Calculated properties

InGaZnO4 (amorphous, low density, 5.53 g/cm³), In atom (neighbours O at 2.03, 2.07, 2.17, 2.18 and 2.23 Å; nearest metal Ga at 2.94 Å; 2.26 Å from the defect) at an O vacancy (charge +1; the missing O was bonded to 3 In and 1 Ga; nearest metals Ga at 1.8 Å, In at 2.3 Å, In at 2.5 Å, In at 2.7 Å and Ga at 3.3 Å) | LAK on r2SCAN geometries (remark: a learned potential made the glass; this form is never the stable one in HSE06) | net s spin on the atom (in its PAW sphere): -0.002 electrons | net p spin on the atom (in its PAW sphere): 0.000 electrons | net d spin on the atom (in its PAW sphere): 0.004 electrons